r2SCAN predicts that orthorhombic intermetallic W$_{8}$Al (Immm) has a volume of 15.8 Å³/atom.